DFT results

| crystal | space group | case | functional | remark | result |
|---|---|---|---|---|---|
| Ba₃Mg₃Sb₂AsH₃ | R3 | - | HSE06 | - | theoretical minimum direct band gap 2.757 eV |
| ordered HfTa₀.₅Nb₀.₅Ge | P-4m2 | - | PBEsol | - | elastic stiffness constant C33 340.0 GPa; elastic stiffness constant C44 88.84 GPa; direction-averaged Drude plasma frequency 3.979 eV; ω_p (basal plane) 4.467 eV; intraband plasma frequency ω_p (E ∥ c) 2.755 eV; ⟨ρλ⟩ (orientational average) 18.65 10⁻¹⁶ Ω m² |
| NaAuCdSiS₂Se₂ | P1 | - | PBEsol | - | conduction-band effective mass 0.29 mₑ |
| ordered Cd₀.₂₅Hg₀.₂₅Zn₀.₅Se | Cm | +2% uniaxial deformation along [100] | HSE06 | without LO-TO splitting | top zone-centre optical mode 205 cm^-1 |
| rhombohedral perovskite BiAlO₃ | - | - | LDA | - | V/N 10.6 Å³ per atom |
| Li2MgPbSe3S | P1 | - | LDA | - | V/N 24.2 Å³ per atom |
| La3FeBi | R3m | - | HSEsol+SOC | - | V/N 28.1 Å³ per atom |
| Zn₆S₃Se₂Te | R3m | - | SCAN+rVV10 | - | theoretical minimum direct band gap 0.630 eV |
| KTaO3 | Pm-3m | -1% uniaxial strain along [111] | rev-vdW-DF2 | - | strain energy per atom 1.078 meV per atom; σ_uniaxial (tensile > 0) -2.721 GPa |
| Ba2ScHfO6 | Fm-3m | - | HSE06 | - | electronic DOS in a window of about ±0.2 eV centered on the Fermi energy 0.524 states/eV per atom |
| In₂GaF₅ | I4mm | -1% uniaxial deformation along [110] | r2SCAN+rVV10 | - | strain energy per atom 0.060 meV per atom; σ_uniaxial (tensile > 0) -0.100 GPa |
| LaTiBN | P4/nmm | - | PBEsol+DMFT | - | largest persistent d-electron local moment in the paramagnet 0.574 μ_B; largest instantaneous d-shell magnetic moment 1.707 μ_B; quasiparticle mass enhancement 1/Z 1.452 |